crystal & symmetry & case & method & remark & γ$_{surf}$ [J/m²] \\
\hline
IrCs$_{2}$Cl$_{4}$Br$_{2}$ (101) surface & I4/mmm, No. 139 & 11.9 Å thick film & LDA & doubtful: it includes the strain energy of another functional's geometry & 0.14 \\
SnNiHf$_{4}$ (101) surface & P4/mcc, No. 124 & 8.4 Å thick film & vdW-DF3-opt2 & doubtful: it includes the strain energy of another functional's geometry & 1.77 \\
ordered Cs$_{0.5}$K$_{0.5}$NaTe (10$\bar{1}$0) surface & P$\bar{3}$m1, No. 164 & 18.5 Å thick film & LDA & doubtful: it includes the strain energy of another functional's geometry & 0.50 \\
Ba$_{2}$Se$_{3}$ (001) surface & P$\bar{1}$, No. 2 & 13.0 Å thick film & PBEsol & - & 0.27 \\
Bi$_{4}$Ni (100) surface & P4/nbm, No. 125 & 9.7 Å thick film & PBEsol & - & 0.48 \\
Rb2TiBr4I2 & C2/m & (010) surface, 15.0 Å film & AM05 & doubtful: it includes the strain energy of another functional's geometry & 0.08 \\
InHg$_{2}$AgS$_{4}$ (010) surface & Cm, No. 8 & 10.3 Å thick film & HSEsol & doubtful: it includes the strain energy of another functional's geometry & 0.31 \\
SnTe3 & P4/mmm & (110) surface, 15.7 Å film & r2SCAN & doubtful & 0.16 \\
RuRhPtAl3 & Amm2 & (010) surface, 6.2 Å film & r2SCAN & - & 2.17 \\
InCa$_{4}$Sb (101) surface & P4/mmm, No. 123 & 4.3 Å thick film & MS-PBEl & doubtful: it includes the strain energy of another functional's geometry & 0.41 \\
Hg$_{2}$MgTe$_{3}$ (010) surface & Cc, No. 9 & 6.9 Å thick film & PBEsol & - & 0.28 \\
paramontroseite VO$_{2}$ (100) surface & - & 13.9 Å thick film & r2SCAN & - & 0.50 \\
U2RuC2 & I4/mmm & (001) surface, 6.2 Å film & r2SCAN & - & 1.91 \\
ordered In$_{0.8}$Ga$_{0.2}$P$_{0.8}$As$_{0.2}$ (100) surface & Imm2, No. 44 & 8.2 Å thick film & r2SCAN & - & 0.69 \\
InGaAs2 & Amm2 & (110) surface, 8.7 Å film & SG4 & doubtful: it includes the strain energy of another functional's geometry & 0.48 \\
CoRh$_{4}$ (11$\bar{2}$0) surface & R$\bar{3}$m, No. 166 & 6.6 Å thick film & r2SCAN+rVV10 & doubtful: it includes the strain energy of another functional's geometry & 2.80 \\
ordered Mg$_{0.5}$Cd$_{0.5}$S$_{0.5}$Se$_{0.5}$ (110) surface & P4/mmm, No. 123 & 13.6 Å thick film & PET-OMAD-S (machine-learned potential) & - & 0.27 \\
BaCdOS & P63mc & (11-20) surface, 4.2 Å film & r2SCAN & - & 0.54 \\
SnSc$_{2}$O$_{2}$ (100) surface & I4/mmm, No. 139 & 3.6 Å thick film & rVV10 & - & 0.99 \\
Ir8Pt & I4/mmm & (101) surface, 13.9 Å film & MS-B86bl & doubtful: it includes the strain energy of another functional's geometry & 3.12 \\
In$_{2}$S$_{3}$ (010) surface & P2$_{1}$/m, No. 11 & 13.6 Å thick film & HSE06 & doubtful: it includes the strain energy of another functional's geometry & 0.33 \\
TaNi2Al3 & P4/mmm & (110) surface, 8.1 Å film & r2SCAN & - & 2.00 \\
Ru$_{3}$Zr$_{2}$Hf (10$\bar{1}$0) surface & P$\bar{3}$m1, No. 164 & 7.9 Å thick film & r2SCAN & - & 2.56 \\
TiCuB & Cmcm & (001) surface, 7.5 Å film & HSE06 & doubtful: it includes the strain energy of another functional's geometry & 2.92 \\
Ni$_{2}$LiSi (110) surface & Fm$\bar{3}$m, No. 225 & 7.7 Å thick film & r2SCAN+rVV10 & - & 1.60 \\
MoNbN (100) surface & P4/nmm, No. 129 & 7.7 Å thick film & PET-OMat-S (machine-learned potential) & - & 2.61 \\
Mg2ScZn & I4/mmm & (100) surface, 6.8 Å film & MACE-MPA-0 (machine-learned potential) & - & 0.97 \\
MoTiC (110) surface & I4$_{1}$md, No. 109 & 6.0 Å thick film & PBEsol & - & 3.10 \\
Zr4Mn & I4/m & (100) surface, 11.7 Å film & HSE06 & doubtful: it includes the strain energy of another functional's geometry & 2.24 \\
Zn$_{2}$PdTi (110) surface & F$\bar{4}$3m, No. 216 & 10.8 Å thick film & LDA & doubtful: it includes the strain energy of another functional's geometry & 1.85 \\
Nb$_{5}$HfC$_{4}$ (100) surface & C2/m, No. 12 & 6.6 Å thick film & HSEsol & doubtful: it includes the strain energy of another functional's geometry & 2.51 \\
ordered Hf$_{0.2}$Zr$_{0.8}$Zn (110) surface & P4/mmm, No. 123 & 4.6 Å thick film & r2SCAN & - & 1.85 \\